First-principles data

free-standing (001) slab of monoclinic (P21/c) Hf₀.₅Zr₀.₅O₂ with 6 cation layers, Hf and Zr in alternate planes, 2×1 cell, bare, doped with 1 Ce for Hf per 53 Å² cell, dopants in the second cation layer at the face with the lower vacuum level before doping | r2SCAN+rVV10 (remark: this method missed its lab check) | segregation energy per Ce atom from the film center, negative if favored: -0.013 eV per Ce